Task: estimate the r²SCAN result for monoclinic InTlNa2O4 (P2/m, #10).
Answer: formation energy per atom -1.5 eV atom⁻¹